Calculated properties

* Pt5Cu3 in R-3m, Pd substituting for Pt (site 2 of 3), 20% Pd: optB88-vdW density of states within about 0.4 eV of the Fermi level 0.755 states/eV per atom
* Pt8Ta in I4/mmm, No. 139: DFT (PBEsol) density of states within about 0.2 eV of the Fermi level 0.855 states/eV per atom, shear modulus (Hill average) 99.53 GPa, Young's modulus (Hill average) 267.7 GPa, elastic constant C11 422.0 GPa, elastic constant C12 194.6 GPa, elastic constant C13 242.2 GPa
* ReO3-type O3W, substitutional iridium impurity at the tungsten site (Ir_W), 1 in 8: r2SCAN+rVV10 (remark: doubtful: the moment doesn't fit the electron count, so bands are partly filled on this k-mesh) net spin moment of the cell 2.333 μB, largest spin moment on one atom 0.874 μB
* Al8Mo3 in C2/m, No. 12, substitutional tin impurity at the aluminum site (Sn_Al) (site 2 of 4), 1 in 24: r2SCAN meta-GGA lattice constant a 9.208 Å, lattice constant b 3.647 Å, lattice constant c 10.10 Å, mean distance from the doped site to its 12 nearest neighbours 2.838 Å, change in volume per atom 1.488 %
* BrCl3CsGeRb in Amm2, No. 38: GAM volume 36.0 Å³ per atom
* Hf2InZn in P4/mmm, No. 123, (110) slab, 6.4 Å film: r2SCAN meta-GGA surface energy 1.58 J/m²
* CGe6Si7 in R3, No. 146, substitutional aluminum impurity at the silicon site (Al_Si) (site 2 of 3), 1 in 14: LMBJ calculated widest gap near the Fermi level 0.955 eV, calculated gap between filled and empty levels 0.000 eV
* Rb2CrH5 in P4/mmm, Ni substituting for Cr, 1 in 4: PBEsol+SOC (remark: not the ground state) net spin moment of the cell 9.997 μB, largest spin moment on one atom 3.037 μB, largest orbital moment on one atom, in size 0.018 μB
* Br2S2Zr in P-1, No. 2, nanosheet, 2 layers: rVV10 hole mass (harmonic mean over directions) 2.728 m_e
* Al8Cu2MoNb in P312, No. 149: HSEsol density of states within about 0.4 eV of the Fermi level 0.428 states/eV per atom
* Hf3NbS8 in P-3m1, No. 164, neutral native niobium interstitial (Nb_i), 36-atom cell, from the pure elements: rev-vdW-DF2 (remark: doubtful: it includes the strain energy of another functional's geometry) defect formation energy -1.37 eV
* SnBiSbTe4 in P2/m, sheet, 2 layers: rev-vdW-DF2 ionization potential 5.01 eV
* Ag2Au4Ca in I4/mmm, No. 139, neutral native silver interstitial (Ag_i), 28-atom cell, from the pure elements: DFT (PBEsol) defect formation energy 2.41 eV
* Mg2Nb2O7 in C2/m, No. 12, (010) slab, 8.7 Å film: N12-SX ionization potential 8.16 eV
* CuY3 in P4/mmm, No. 123: HSE06 hybrid DFT calculated band gap 0.00 eV
* SnGe4Si in Pm, In substituting for Sn (next to 3 Ge and 1 Si), 1 in 4: r2SCAN meta-GGA substitution energy 0.26 eV
* ordered AgZn2Al0.5Ga0.5O4 in Amm2, No. 38: AK13 (remark: doubtful) hole mass (harmonic mean over directions) 3.363 m_e
* Zr2NbSe6 in C2/m, sheet, 1 layer: rVV10 energy of formation -1.00 eV per atom
* Al3Co2Ni in P4/mmm, No. 123: DFT (PBEsol) volume 11.4 Å³ per atom
* CuS2Sc in P3m1, No. 156: MACE-MPA-0 (machine-learned potential) elastic constant C44 28.85 GPa, Poisson's ratio (Hill average) 0.313, longitudinal speed of sound in a polycrystal 5.846 km/s, transverse speed of sound in a polycrystal 3.052 km/s, elastic Debye temperature 385.3 K
* Al16Ru7Ti6 in Fm-3m, No. 225: rev-vdW-DF2 density of states within about 0.4 eV of the Fermi level 0.761 states/eV per atom
* Be2CdSe3 in Fdd2, P substituting for Se (next to 3 Be and 1 Cd), 1 in 12: HSE06 hybrid DFT calculated widest gap near the Fermi level 2.917 eV, calculated gap between filled and empty levels 0.000 eV
* Ag2GeMgO4 in I-4, No. 82, (100) slab, 5.0 Å film: HSE12s electron affinity 3.95 eV
* MoVTe4 in Cm: HISS+SOC calculated band gap 0.00 eV